Simulation summary

formula	space group	case	theory	remark	result
HfSiO4	I41/amd	Cu on Hf's site, charge -1, spin 1, about C2v symmetry, nucleus: Si with 4 O at 1.61 to 1.63 Å, 2.67 Å from the atom with the most spin	PBEsol on HSE06 geometries	-	atomic spin population (Voronoi partitioning) 0.001 electrons
m-HfO2	-	In-on-Hf substitution adjacent to a N-on-O substitution, charge +3, spin 1/2, on the O site with 3 Hf at a mean 2.08 Å, about C1 symmetry, nucleus: Hf with 7 O at 2.02 to 2.24 Å and 1 N at 2.58 Å, 2.58 Å from the atom with the most spin	HSE06 hybrid DFT	-	atomic spin population (Voronoi partitioning) 0.001 electrons; d-orbital spin population in the atom's PAW sphere -0.001 electrons
diamond-cubic Ge	Fd-3m	In on Ge's site next to N on Ge's site, at the measured lattice, charge -1, spin 1/2, about C3v symmetry, nucleus: In with 1 N at 2.32 Å and 3 Ge at 2.60 Å, part of the defect, 3.46 Å from the atom with the most spin	PBEsol on HSE06 geometries	the cell is far too small for this state; sensitive to the k-mesh	atomic spin population (Voronoi partitioning) 0.016 electrons
cassiterite (SnO2)	-	Rh-on-Sn substitution, charge +1, spin 1, about D2h symmetry, nucleus: Sn with 6 O at 2.05 to 2.13 Å, 3.73 Å from the atom with the most spin, mean of 4 alike	HSE06 hybrid DFT	-	atomic spin population (Voronoi partitioning) -0.001 electrons; PAW-sphere s spin population of the atom -0.001 electrons; p contribution to the site's PAW-sphere spin magnetisation -0.001 electrons
baddeleyite (ZrO2)	-	C-on-O substitution adjacent to a Nb-on-Zr substitution, charge -2, spin 1/2, on the O site with 4 Zr at a mean 2.21 Å, about C1 symmetry, nucleus: Zr with 6 O at 2.08 to 2.30 Å and 1 C at 2.15 Å, 3.3 Å from the atom with the most spin	r2SCAN on HSE06 geometries	-	atomic spin population (Voronoi partitioning) 0.000 electrons
C-type Y2O3	-	Sn-on-Y substitution, charge 0, spin 1/2, on the Y site with 6 O at a mean 2.28 Å, about S6 symmetry, nucleus: Sn with 6 O at 2.27 to 2.28 Å, part of the defect and with the most spin	r2SCAN on HSE06 geometries	this charge is never the stable one	atomic spin population (Voronoi partitioning) 0.331 electrons
HfZrO4	Pc	Si on Hf's site next to a vacancy of O, polar orthorhombic phase, Hf and Zr in alternate (001) planes, charge -1, spin 1/2, on the O site with 2 Hf and 1 Zr at a mean 2.11 Å, about C1 symmetry, nucleus: Hf with 6 O at 2.01 to 2.28 Å, 3.29 Å from the atom with the most spin	PBEsol on HSE06 geometries	-	atomic spin population (Voronoi partitioning) 0.058 electrons
bixbyite In2O3	Ia-3	Ir on In's site, charge +1, spin 1/2, on the In site with 6 O at a mean 2.18 Å, about Ci symmetry, nucleus: In with 6 O at 2.11 to 2.29 Å, 3.35 Å from the atom with the most spin, mean of 2 alike	r2SCAN on HSE06 geometries	-	atomic spin population (Voronoi partitioning) 0.012 electrons